DFT results

* CrGe₂MoTe₆, 2D form, +2% in-plane uniaxial strain perpendicular to the shortest lattice vector: rVV10 largest spin moment on one atom 3.155 μB
* Sc2InGaO6 (P-3m1), -1.5% uniaxial strain along [11-20]: GGA-PBEsol hole mass (harmonic mean over directions) 0.647 m_e
* Cs2GeCl6 (Fm-3m): PBE0@PBE computed band gap 4.27 eV
* Sc2AlN3 (Imm2): PET-OMat-S (machine-learned potential) volume 13.2 Å³/atom
* ordered HgS₀.₅Te₀.₅ (P4/mmm): CHGNet 0.3.0 (machine-learned potential) (remark: doubtful: it relaxed to a cell whose proportions differ from the given one's by over 8%) volume 27.1 Å³/atom
* Co₇Ge₆V₄ (Im3̄m): r²SCAN density of states within about 0.4 eV of the Fermi level 0.629 states/eV per atom, spin polarisation near the Fermi level 24.61 %, largest spin moment on one atom 1.412 μB
* MnCo3PbSi3 (R3): GGA-PBEsol energy of formation -0.19 eV/atom
* AsGa₃InP₃ (P3m1): PET-OMAD-S (machine-learned potential) shear modulus (Hill average) 37.35 GPa, Young's modulus (Hill average) 95.03 GPa, elastic constant C11 121.6 GPa, elastic constant C12 50.36 GPa, elastic constant C13 32.89 GPa, elastic constant C33 150.3 GPa